Computed values

HSE06 gives orthorhombic CaZrO$_{3}$ (space group No. 62) a computed direct gap E$_{g}$^dir of 5.64 eV.
r²SCAN+rVV10 predicts that ZnIn$_{5}$S$_{8}$ (space group No. 216) has a shear modulus of elasticity of 19 GPa and an E of 52 GPa.